Computed values

With ωB97M-V/C-PCM//B3LYP-D4, we obtain for the cleavage of the Si–O bond by H3PO4 in water for the SiF3-OSiH3 cluster model of SiO2 (4 further explicit waters, etchant at 1 mol/L, an alternative to the lowest path found, associative path) (remark: this method missed its lab check) a free energy of activation ΔG_act (25 °C, max. rise from reactants or any prior minimum) of 55.5 kJ/mol.
With LC-ωPBE-D3(BJ)/SMD//B3LYP-D4, we obtain for aqueous H2SO5 oxidation of the Ge–H bond in the SiGe model cluster GeH2(SiH3)–H (3 further explicit waters, etchant at 1 mol/L, its parts already together, one-step oxidation) (remark: this method missed its lab check; B3LYP-D4 and ωB97M-V disagree, so the saddle may be misplaced; ωB97M-V's barriers for Ge and SiGe are far above those from measured etch rates) a free energy of activation ΔG_act (25 °C, max. rise from reactants or any prior minimum) of 150.6 kJ/mol and a per-bond log10 TST rate (rate in s⁻¹) for 1 M preassociated etchant at T = 25 °C of -13.6.
Calculations on edge-site SiH-H Si-H oxidation on a ten-atom H-terminated silicon cage (Si(100) cluster model) by H2O2 with HCl, aqueous (3 further explicit waters, etchant at 1 mol/L, its parts already together, one-step oxidation) with LC-ωPBE-D3(BJ)/SMD//B3LYP-D4 (remark: this method missed its lab check) yield a free energy of activation ΔG_act (25 °C, max. rise from reactants or any prior minimum) of 160.8 kJ/mol and a per-bond log10 TST rate (rate in s⁻¹) for 1 M preassociated etchant at T = 25 °C of -15.4.
Calculations on In–As bond oxidation in In(OH)2(H2O)-AsH2 (InAs cluster model) by aqueous H2O2 (4 further explicit waters, etchant at 1 mol/L, multistep oxidation) with r2SCAN-D4/SMD//B3LYP-D4 (remark: this method missed its lab check; B3LYP-D4 and ωB97M-V disagree, so the saddle may be misplaced; the metal has fewer neighbors than in many solids, so may react far more easily than its film; the metal may hold too few waters; ωB97M-V's barriers on metals are below measured ones) yield a free energy of activation ΔG_act (25 °C, max. rise from reactants or any prior minimum) of 72.5 kJ/mol and a log10 of the reaction rate per bond in 1/s from the Eyring equation at 25 °C with 1 M etchant of 0.1.